Calculated properties

Cd6S4TeSe [C222, #21] was studied in GGA-PBE, where its volume equals 28.2 Å³ per atom.
alpha-GeTe [R3m, #160] was studied in GGA-PBEsol, where its formation energy equals -0.10 eV per atom. In the lab, it shows a formation enthalpy of -33.5 kJ/mol.
Within GGA-PBEsol, α-Nb2C(100) surface [Pnma, #62] (5.4 Å film) is found to have a work function of 3.46 eV.
AgCu2Sn(100) surface [P21/m, #11] (10.0 Å film) was studied in LDA, where its density of states within about 0.2 eV of the Fermi level equals 0.360 states/eV per atom.
Cd10SeSTe8 [Pm] was studied in PET-MAD-S 1.6 (machine-learned potential), where its shear modulus (Hill average) equals 12.76 GPa, its Young's modulus (Hill average) equals 34.61 GPa, its highest zone-centre vibration of the computed cell equals 253.0 cm⁻¹, its energy of mixing from Cd5STe4 and Cd5SeTe4 in the R3m structure equals -0.528 meV/atom, its Poisson's ratio (Hill average) equals 0.356 and its longitudinal speed of sound in a polycrystal equals 3.193 km/s.
Within PET-OMAD-S (machine-learned potential), a Zn-for-Al substitution (Zn(Al)) (next to 8 Al and 4 Ta) in Ta3Al5 [P4/mmm, #123] (1 in 20) is found to have a substitution energy of 0.09 eV.
MgPbO3(11-20) surface [R3c, #161] (8.1 Å film) was studied in GGA-PBEsol, where its electron affinity equals 6.01 eV.
tetragonal BaFe2As2(101) surface (11.2 Å film) was studied in GGA-PBEsol (remark: doubtful: a missing or small moment may come from starting with too little spin, or none), where its density of states within about 0.2 eV of the Fermi level equals 1.168 states/eV per atom.
Within HSE06@PBE, a free-standing 2D crystal of Bi4Sb2S9 is found to have an electron affinity of 5.00 eV.
Within GGA-PBE, a sheet of WMoS2Se2 [Pm] (2 layers) is found to have a hole mass (harmonic mean over directions) of 1.130 m_e.
A neutral vanadium vacancy defect (Va(V)) in TiVC2 [R-3m, #166] (28-atom cell) was studied in GGA-PBE, where its density of states within about 0.4 eV of the Fermi level equals 0.347 states/eV per atom.
Ti2NbCN2(10-10) surface [P-3m1, #164] (7.9 Å film) was studied in optB88-vdW, where its density of states within about 0.2 eV of the Fermi level equals 0.400 states/eV per atom.
Within r2SCAN+D3(BJ), a neutral V-on-Hf antisite (site 2 of 2) in Hf2TiVO8 [P1] (36-atom cell) is found to have a net spin moment of the cell of 4 μB and a largest spin moment on one atom of 0.801 μB.
Within GGA-PBEsol, TiTaCoAl3(010) surface [Amm2, #38] (7.3 Å film) is found to have a work function of 4.31 eV.
Within GGA-PBE, HfSiO4 [I-4m2, #119] is found to have a lattice constant a of 3.747 Å, a lattice constant c of 9.831 Å, a density of 6.509 g/cm³, a mean distance to the nearest neighbour of 1.843 Å and a shortest distance between two atoms of 1.755 Å. Measurements on HfSiO4 (hafnon, I41/amd) find a density of 6.976 g/cm³ (X-ray).
Within LDA, a neutral Cr-on-Mn antisite (Cr(Mn)) in MnCr2S4 [I41/amd, #141] (28-atom cell, from the pure elements) is found to have a formation energy of 0.09 eV.
A neutral Ti vacancy defect (Vac(Ti)) (site 1 of 3) in ZrTi5N6 [P-3m1, #164] (48-atom cell, from the pure elements) was studied in r²SCAN (remark: doubtful: it includes the strain energy of another functional's geometry), where its formation energy equals 3.41 eV.
A free-standing 2D crystal of SnBiSbSe4 [R3m, #160] (2 layers) was studied in rVV10 (remark: doubtful), where its electron affinity equals 5.15 eV.
Within r²SCAN, neutral interstitial H (H(i)) in Pb2ZrTiO6 [Pm, #6] (30-atom cell, from the pure elements) (remark: doubtful) is found to have a formation energy of 1.28 eV.
TiWGe2Si2(100) surface [C2, #5] (6.2 Å film) was studied in r²SCAN, where its theoretical band gap equals 0.00 eV.
Within rSCAN, 2H-NbS2 (remark: doubtful) is found to have a density of states within about 0.4 eV of the Fermi level of 0.668 states/eV per atom.
Within PET-OMat-S (machine-learned potential), VPtNi [Imm2, #44] is found to have a formation energy of -0.43 eV per atom.
VMnN(110) surface [I41md, #109] (4.2 Å film) was studied in GGA-PBE (remark: doubtful), where its theoretical band gap equals 0.00 eV.
HfTa2O6(100) surface [I4/mmm, #139] (3.5 Å film) was studied in GGA-PBEsol, where its surface energy equals 0.86 J/m².